First-principles data

[r²SCAN] amorphous Si57Ta23Al20 oxide (remark: a learned potential made the glass): energy of formation = -2.938 eV atom⁻¹
[r²SCAN] amorphous silicon aluminum yttrium oxynitride (Al/(Si+Al+Y) = 0.29, Y/(Si+Al+Y) = 0.06, N/(N+O) = 0.06) (remark: a learned potential made the glass): energy of formation = -2.869 eV atom⁻¹
[r²SCAN] amorphous silicon aluminum yttrium oxynitride (Al/(Si+Al+Y) = 0.28, Y/(Si+Al+Y) = 0.14, N/(N+O) = 0.36) (remark: a learned potential made the glass): energy of formation = -2.359 eV atom⁻¹
[r²SCAN] amorphous Si0.6Al0.25La0.15O1.8 (remark: a learned potential made the glass): energy of formation = -3.091 eV atom⁻¹
[r²SCAN] amorphous silicon aluminum yttrium oxynitride (Al/(Si+Al+Y) = 0.31, Y/(Si+Al+Y) = 0.18, N/(N+O) = 0.37) (remark: a learned potential made the glass): energy of formation = -2.40 eV atom⁻¹
[r²SCAN] amorphous silicon titanium magnesium oxynitride (Ti/(Si+Ti+Mg) = 0.07, Mg/(Si+Ti+Mg) = 0.06, N/(N+O) = 0.39) (remark: a learned potential made the glass): energy of formation = -2.086 eV atom⁻¹
[r²SCAN] amorphous Al0.56Si0.44O1.72 (remark: a learned potential made the glass): energy of formation = -2.999 eV atom⁻¹
[r2SCAN+D3] amorphous Ge22Si9Te69 (remark: a learned potential made the glass): energy of formation = 0.0438 eV atom⁻¹
[r²SCAN] amorphous silicon tantalum oxynitride (Ta/(Si+Ta) = 0.26, N/(N+O) = 0.31) (remark: a learned potential made the glass): energy of formation = -2.243 eV atom⁻¹
[r2SCAN+D3] amorphous Ge0.06As0.17Se0.647S0.123 (remark: a learned potential made the glass): energy of formation = -0.0258 eV atom⁻¹
[r2SCAN+D3] amorphous Ge0.18As0.13Se0.69 (remark: a learned potential made the glass): energy of formation = -0.110 eV atom⁻¹
[r2SCAN+D3] amorphous Ge30Te70 (remark: a learned potential made the glass): energy of formation = 0.0593 eV atom⁻¹
[r²SCAN] amorphous Al54Si41Sc5 oxide (remark: a learned potential made the glass): energy of formation = -3.034 eV atom⁻¹
[r2SCAN+D3] amorphous Ge0.18As0.31Te0.071S0.439 (remark: a learned potential made the glass): energy of formation = -0.106 eV atom⁻¹
[r²SCAN] amorphous Si0.35Al0.3Y0.18Ta0.17O1.85 (remark: a learned potential made the glass): energy of formation = -3.134 eV atom⁻¹
[r²SCAN] amorphous Si63.5Mg36.5 oxide (remark: a learned potential made the glass): energy of formation = -2.915 eV atom⁻¹
[r²SCAN] amorphous Si68Al20La12 oxide (remark: a learned potential made the glass): energy of formation = -3.048 eV atom⁻¹
[r²SCAN] amorphous silicon yttrium aluminum oxynitride (Y/(Si+Y+Al) = 0.14, Al/(Si+Y+Al) = 0.09, N/(N+O) = 0.36) (remark: a learned potential made the glass): energy of formation = -2.295 eV atom⁻¹
[r2SCAN+D3] amorphous Ge0.115As0.24Sb0.23Te0.261S0.154 (remark: a learned potential made the glass): energy of formation = 0.00428 eV atom⁻¹
[r2SCAN+D3] amorphous Ge0.19As0.35S0.46 (remark: a learned potential made the glass): energy of formation = -0.111 eV atom⁻¹
[r2SCAN+D3] amorphous Ge0.12As0.24Se0.64 (remark: a learned potential made the glass): energy of formation = -0.0856 eV atom⁻¹
[r2SCAN+D3] amorphous Si0.15Te0.272Se0.578 (remark: a learned potential made the glass): energy of formation = -0.124 eV atom⁻¹
[r²SCAN] amorphous La48Si47Y5 oxide (remark: a learned potential made the glass): energy of formation = -3.40 eV atom⁻¹
[r²SCAN] amorphous Si oxynitride with 37% N (remark: a learned potential made the glass): energy of formation = -2.113 eV atom⁻¹
[r²SCAN] amorphous Al0.5La0.37Si0.08Ti0.05O1.56 (remark: a learned potential made the glass): energy of formation = -3.363 eV atom⁻¹
[r²SCAN] amorphous silicon aluminum oxynitride (Al/(Si+Al) = 0.4, N/(N+O) = 0.4) (remark: a learned potential made the glass): energy of formation = -2.158 eV atom⁻¹
[r²SCAN] amorphous Al50Ta37Si13 oxide (remark: a learned potential made the glass): energy of formation = -3.015 eV atom⁻¹
[r2SCAN+D3] amorphous Ge0.115As0.47Te0.12Se0.295 (remark: a learned potential made the glass): energy of formation = 0.0179 eV atom⁻¹
[r²SCAN] amorphous silicon lanthanum aluminum oxynitride (La/(Si+La+Al) = 0.23, Al/(Si+La+Al) = 0.16, N/(N+O) = 0.3) (remark: a learned potential made the glass): energy of formation = -2.535 eV atom⁻¹
[r2SCAN+D3] amorphous Ge0.12As0.22Te0.66 (remark: a learned potential made the glass): energy of formation = 0.0880 eV atom⁻¹
[r²SCAN] amorphous Si0.43La0.35Ta0.22O1.94 (remark: a learned potential made the glass): energy of formation = -3.232 eV atom⁻¹
[r2SCAN+D3] amorphous Ge0.15Si0.15Sb0.14Te0.431Se0.129 (remark: a learned potential made the glass): energy of formation = -0.0361 eV atom⁻¹